DFT results

dimerized Si(100) (2×1) with a single F chemisorbed on every dimer atom, one impact of a neutral 35 eV Ar atom, incident along the normal, aimed at a point 0.1 Å from the highest Si atom, on a line that passes 0.59 Å from F 1.5 Å above the top and 0.10 Å from Si at the top, slab at 0 K, depths below the host's highest atom, negative above it by r2SCAN molecular dynamics (remark: one trajectory, not a mean) -> distance from the projectile to its nearest atom (at 1 fs) 3.23 Å, distance from the projectile to its nearest atom (at 6 fs) 2.59 Å, distance from the projectile to its nearest atom (at 11 fs) 1.98 Å, distance from the projectile to its nearest atom (at 16.4 fs) 1.52 Å, distance from the projectile to its nearest atom (at 19 fs) 1.49 Å, distance from the projectile to its nearest atom (at 23.9 fs) 1.85 Å
clean (111)-oriented platinum surface, one impact of a neutral 14.3 eV Xe atom, 45° off normal, 0 K slab, initial line of flight 0.44 and 1.89 Å from two Pt atoms of the top layer, depth z positive into the slab from the outermost host atom by r2SCAN molecular dynamics (remark: one trajectory, not a mean) -> distance from the projectile to its nearest atom (at 91.1 fs) 1.98 Å, distance from the projectile to its nearest atom (at 95.2 fs) 1.96 Å, distance from the projectile to its nearest atom (at 142.1 fs) 3.32 Å, distance from the projectile to its nearest atom (at 165.1 fs) 3.54 Å, distance from the projectile to its nearest atom (at 188 fs) 3.77 Å, distance from the projectile to its nearest atom (at 233.9 fs) 4.47 Å
clean m-HfO₂(-111), one impact of a neutral 25 eV Ar atom, incident along the normal, aimed at a point 0.1 Å from the middle of the widest gap between the top atoms, on a line that passes 0.30 Å from O 2.0 Å below the top and 1.78 Å from Hf 1.5 Å below the top, slab at 0 K, depths below the host's highest atom, negative above it by r2SCAN molecular dynamics (remark: one trajectory, not a mean) -> distance from the projectile to its nearest atom (at 35.3 fs) 1.73 Å, distance from the projectile to its nearest atom (at 55.5 fs) 1.97 Å, distance from the projectile to its nearest atom (at 68 fs) 2.30 Å, distance from the projectile to its nearest atom (at 80.2 fs) 2.51 Å, distance from the projectile to its nearest atom (at 102.2 fs) 3.31 Å, distance from the projectile to its nearest atom (at 113 fs) 3.72 Å